We ran PET-MAD-S 1.6 (machine-learned potential) on a germanium dopant on a boron site (Ge_B) (site 2 of 2) in AlB₂P₃ in P6₃mc, #186 (1 in 16) and found that its substitution energy is 0.86 eV.